formula & space group & theory & result \\
\hline
SrPtSi & P213 & DFT-r2SCAN & magnetic moment 0.00 μ_B/atom \\
Li₂SrSn intermetallic & P6₃mc & DFT-HSE06 & calculated band gap Eg 0.43 eV \\
Sc2Ni2Sn & P4/mbm & DFT-r2SCAN & ρ_calc 6.43 g cm⁻³; energy relative to competing phases 7 meV per atom; cohesive energy 4.72 eV atom⁻¹; density of states at the Fermi energy 0.69 per eV per atom \\
osmium bismuth bromide OsBi₄Br₂ & I4/m & DFT-PBE & average volume per atom 36.8 A^3/atom \\